With AM05, we obtain for the (110) surface of Co4PdNi in Amm2 (5.4 Å film) a density of states within about 0.2 eV of the Fermi level of 1.225 states/eV per atom, a spin polarisation near the Fermi level of -65.78 % and a largest spin moment on one atom of 1.876 μB.
With r2SCAN, we obtain for La2Pt3NiIn2 in P3m1 a density of states within about 0.2 eV of the Fermi level of 0.490 states/eV per atom.
Calculations on the TaVWSi6 (010) surface in Fmm2 (7.9 Å film) with r2SCAN+D3(BJ)-ATM yield a density of states within about 0.2 eV of the Fermi level of 0.560 states/eV per atom.
With PBEsol, we obtain for the Ca2Mg3Au2Ga (010) surface in Cm (6.5 Å film) a density of states within about 0.2 eV of the Fermi level of 0.521 states/eV per atom.
Calculations on the FeAl5 (001) surface in Pmma (6.9 Å film) with r2SCAN yield a density of states within about 0.2 eV of the Fermi level of 0.487 states/eV per atom.
With r2SCAN+rVV10, we obtain for the BaIrP (001) surface in Cmce (11.5 Å film) a density of states within about 0.2 eV of the Fermi level of 0.832 states/eV per atom.
Calculations on the Sc2Rh4ZnSn (10-10) surface in R-3m (5.1 Å film) with r2SCAN+rVV10 yield a density of states within about 0.2 eV of the Fermi level of 0.542 states/eV per atom.
With rev-vdW-DF2, we obtain for the (100) surface of SrAuP in I41md (8.5 Å film) a density of states within about 0.2 eV of the Fermi level of 0.379 states/eV per atom.
With r2SCAN+rVV10, we obtain for the Hf3MnIr2 (110) surface in P4/mmm (9.2 Å film) a density of states within about 0.2 eV of the Fermi level of 0.426 states/eV per atom, a spin polarisation near the Fermi level of -16.61 % and a largest spin moment on one atom of 3.859 μB.
With HSE06, we obtain for Co3PdNi in R3m (remark: doubtful: the run may have ended in a false, metastable or unconverged electronic or spin state) a density of states within about 0.2 eV of the Fermi level of 0.499 states/eV per atom, a spin polarisation near the Fermi level of -55.87 % and a largest spin moment on one atom of 2.110 μB.
Calculations on the (001) surface of Ti2Nb2C3 in C2/m (15.8 Å film) with HSE06 yield a density of states within about 0.2 eV of the Fermi level of 0.405 states/eV per atom.
Calculations on a sheet of ZrTi3Te8 in R-3m (1 layer) with rVV10 (remark: doubtful) yield a density of states within about 0.2 eV of the Fermi level of 0.368 states/eV per atom.